Simulation summary

According to PBEsol, As_{S} in K2Li2SSe (No. 99) (1/4 substitution) has a computed largest energy gap near the Fermi level of 2.011 eV and a computed E_LUMO − E_HOMO of 0.000 eV.
According to revTPSS, Ir2Sb2SeS (No. 4) (remark: doubtful: it includes the strain energy of another functional's geometry) has an IrSbSe–IrSbS mixing energy (P213 endmembers as reference) of 10.76 meV atom⁻¹.
At the r2SCAN+SOC level, the (1 1 0) surface plane of BaCa (No. 129) (slab thickness = 9.9 Å) shows a D(E) averaged from about 0.2 eV below to about 0.2 eV above E_F of 1.397 states/eV per atom.
According to PBEsol, the (1 1 0) surface plane of fergusonite lutetium niobate (No. 15) (slab thickness = 9.3 Å) has a surface energy per unit area of 1.14 J m⁻².
According to r2SCAN, SrCa2Cu9 (C2/m) has a D(E) averaged from about 0.4 eV below to about 0.4 eV above E_F of 0.415 states/eV per atom.
At the PBEsol level, the (0 1 0) surface plane of CsTlCu2Cl4 (No. 23) (slab thickness = 11.9 Å) shows an ionization potential (IP) of 5.41 eV.
According to PBEsol, Se_{Te}× (site 2 of 2) in Pb7S2Se2Te3 (No. 2) (28-atom simulation cell) has a computed largest energy gap near the Fermi level of 0.299 eV and a computed E_LUMO − E_HOMO of 0.299 eV.
At the PBEsol level, the (100) surface of CoI2O6 (P21) (10.8 Å film) shows a total magnetic moment per atom of 0.33 Bohr magnetons per atom.
According to HSE06, La3YSb4 (No. 65) (remark: doubtful: it includes the strain energy of another functional's geometry) has an enthalpy of formation of -1.48 eV/atom.
According to r2SCAN+D3(BJ), Sc substituting for Mo (next to 3 S and 3 Se) in Mo2V2S5Se3 (P1) (1 in 4) has a near-E_F spin polarization of 3.53 %, a net spin magnetization integrated over the cell of 4.119 μ_B and a highest spin moment of any atom of 0.878 μ_B.
At the r2SCAN level, P_{Te}× (site 2 of 2) in La4SnPTe2 (No. 10) (32-site supercell, all Δμ = 0 relative to the elemental phases) shows a defect formation energy of 0.37 eV.
At the r2SCAN level, the (0 1 0) surface plane of FeAsTe (No. 14) (slab thickness = 6.0 Å) shows a surface energy per unit area of 1.03 J m⁻².
According to MVS, the (0 1 0) surface plane of Cs2AuCdO (No. 11) (slab thickness = 9.7 Å) has an ionization potential (IP) of 2.36 eV.
At the HSE03 level, the (100) surface of Ti3Ag (P4/nmm) (4.3 Å film) shows a computed energy band gap of 0.00 eV.
At the PBEsol level, YLuCl6 (No. 225) shows a computed energy band gap of 3.99 eV.
According to EAM (force field), Mg2Zr2Ti (No. 139) has a G_VRH of 30.22 GPa, an E_Hill of 80.71 GPa, a second-order elastic constant C11 of 141.3 GPa, a second-order elastic constant C12 of 42.09 GPa, a second-order elastic constant C13 of 69.29 GPa and a second-order elastic constant C33 of 95.90 GPa.